Computed values

formula  symmetry  case  theory  remark  result
Zr2AgSi  P4/mmm  -  HSE  without LO-TO splitting  highest Γ-point phonon frequency 349 cm⁻¹
SnSi2  Imma  -2.25% biaxial strain in the (001) plane, other dimensions held  r²SCAN  -  average DOS within approximately ±0.2 eV of the Fermi level 0.111 states/eV per atom; energy relative to the unstrained structure 13.47 meV per atom; average in-plane normal stress (+ tensile, − compressive) -4.078 GPa
Ca3AlN3  P4/mmm  uniaxial strain ε = +2% along [001]  r²SCAN  without LO-TO splitting  highest Γ-point phonon frequency 970 cm⁻¹
CaAl2O4  P21/m  uniaxial strain ε = -1.2% along [100]  PET-OMat-S (machine-learned potential)  -  energy relative to the unstrained structure 1.795 meV per atom; uniaxial stress σ (positive in tension) -4.536 GPa